Calculations on Sc2SnO (space group R-3m) with PBEsol yield an elastic modulus C13 of 73.08 GPa, an elastic modulus C33 of 199.7 GPa, an elastic modulus C44 of 53.49 GPa, a direction-averaged Drude plasma frequency of 4.935 eV, an ab-plane unscreened plasma frequency of 5.716 eV and a mean ρ_0 × λ over crystal directions of 12.58 10⁻¹⁶ Ω m².